Crystal  Symmetry  Case  Method  Remark  Result
MoRu6Co3  #156  Ir_Co (next to 9 Co and 3 Mo), 16.7% Ir doping  DFT-PBEsol  -  near-Fermi-level density of states (DOS, window half-width ≈ 0.4 eV) 0.990 states/eV per atom; electron spin polarization in an energy window around E_F -7.29 %; net spin magnetisation per cell 6.278 μB; highest spin moment of any atom 1.438 μB
TaW5Mo2  Pbam  neutral W-on-Mo antisite, 32-atom cell, from the pure elements  DFT-HSE06  doubtful: it includes the strain energy of another functional's geometry  E_form 0.07 eV
IrRh2Pt  #123  Au_Rh, 1/16 substitution  r2SCAN+rVV10  -  near-Fermi-level density of states (DOS, window half-width ≈ 0.4 eV) 1.159 states/eV per atom
AlHfNbO6  #102  neutral V_Nb, cell size N_atoms = 36  r2SCAN+rVV10  -  net spin magnetisation per cell 5 μB; highest spin moment of any atom 1.069 μB
Fe2CoPt3  #123  Pd_Pt (site 3 of 4), 8.33% Pd doping  DFT-PBEsol  -  near-Fermi-level density of states (DOS, window half-width ≈ 0.4 eV) 0.915 states/eV per atom; electron spin polarization in an energy window around E_F -43.80 %; net spin magnetisation per cell 34.76 μB; highest spin moment of any atom 2.922 μB
Ba3Cu2O6(101) surface  #139  3.8 Å slab  DFT-r2SCAN  -  electron work function 4.22 eV
PdCu8  -  thin (100)-oriented layer, t_film ≈ 12 Å, surface ∥ parent {110}_cubic, outermost Cu → Ag  DFT-HSE06  doubtful  near-Fermi-level density of states (DOS, window half-width ≈ 0.2 eV) 0.215 states/eV per atom
TiV2(10-10) surface  #194  4.3 Å slab  DFT-r2SCAN  -  mean nearest-neighbour distance 2.513 Å; slab thickness d between the centres of the outermost atoms 2.778 Å; shortest interatomic contact 2.384 Å
Cu3PSSe3  #8  Cl_Se (site 1 of 2), 1/12 substitution  TM  doubtful: it includes the strain energy of another functional's geometry  ΔE_sub -0.30 eV
InGa3PBi3  #38  -  DFT-r2SCAN  -  unit-cell parameter a 4.402 Å; b 8.786 Å; lattice parameter c 12.51 Å; density 6.739 g cm⁻³; mean nearest-neighbour distance 2.583 Å; average distance from P to its 4 nearest neighbors 2.534 Å
W2GeSi3  #11  -  r2SCAN+SOC  -  near-Fermi-level density of states (DOS, window half-width ≈ 0.4 eV) 0.124 states/eV per atom
FrKCl2(11-20) surface  #166  11.7 Å slab  HLE16  -  calculated E_g (direct) 5.313 eV
Hf3Ta4NbC8  #10  neutral V_Ta (site 1 of 3), cell size N_atoms = 32  DFT-PBEsol  -  near-Fermi-level density of states (DOS, window half-width ≈ 0.4 eV) 0.246 states/eV per atom
HfTiInN  #164  neutral V_N (next to 6 Ti), cell size N_atoms = 32  DFT-r2SCAN  -  near-Fermi-level density of states (DOS, window half-width ≈ 0.4 eV) 0.503 states/eV per atom
Hf5Ge3  #193  Mo_Ge, 1/12 substitution  r2SCAN+SOC  -  near-Fermi-level density of states (DOS, window half-width ≈ 0.4 eV) 0.547 states/eV per atom
RhPd(11-20) surface  #156  5.4 Å slab  DFT-HSE06  -  calculated energy gap 0.00 eV